Calculated properties

PBE gives a (100)-oriented surface of orthorhombic ordered PtGe$_{0.5}$Si$_{0.5}$ (#31) (film 5.5 angstroms in thickness) a work function of 4.75 eV. WC gives a (010)-oriented surface of orthorhombic TiMo (#65) (film 11.6 angstroms in thickness) a work function of 4.67 eV. PET-OMat-S (machine-learned potential) gives rhombohedral MgZn$_{4}$SSe$_{4}$ (#160) a volume of 23.6 Å³ per atom. rev-vdW-DF2 gives an Al$_\text{Si}$ center (next to 4 Si) in trigonal ordered Si$_{0.5}$Ge$_{0.375}$Sn$_{0.125}$ (#156) (25% Al doping) a density of states within about 0.4 eV of the Fermi level of 0.254 states/eV per atom. PBE gives a C$_\text{N}$ center (next to 4 Hf and 2 Ti) in orthorhombic Hf$_{2}$ZrTiN$_{4}$ (#47) (12.5% C doping) a density of states within about 0.4 eV of the Fermi level of 0.311 states/eV per atom. SevenNet-l3i5 (machine-learned potential) predicts that trigonal ordered Hg$_{0.5}$Zn$_{0.5}$Se (#156) (remark: without LO-TO splitting) has a highest zone-center phonon frequency of 186 cm⁻¹. PBEsol predicts that a (111)-oriented surface of fcc tin (film 16.4 angstroms in thickness) has a surface energy of 0.40 J/m². In the lab, Sn (I41/amd) shows a mean surface energy of 0.68 J/m² (polycrystal). HSE06 predicts that a (11-20)-oriented surface of trigonal lanthanum lutetium oxide (#156) (film 5.6 angstroms in thickness) has an ionization potential of 4.83 eV. PBEsol predicts that a (110)-oriented surface of cubic MoCoSi (#216) (film 9.8 angstroms in thickness) has a work function of 4.75 eV. PBEsol predicts that a W$_\text{Zr}$ center (site 2 of 2) in monoclinic HfZr$_{2}$TiN$_{4}$ (#10) (+1.2% biaxial strain in the (001) plane ({0001} of the parent hexagonal lattice), 25% W doping) has a density of states within about 0.4 eV of the Fermi level of 0.391 states/eV per atom. revTPSS gives the (11-20) surface of Sn2SeTe (R-3m) (6.5 Å film) (remark: doubtful: it includes the strain energy of another functional's geometry) a surface energy of 0.46 J/m². PBE gives a F$_\text{O}$ center in cubic Sr$_{2}$MgReO$_{6}$ (#225) (1 out of 24) (remark: doubtful) a largest spin moment on one atom of 0.603 μB.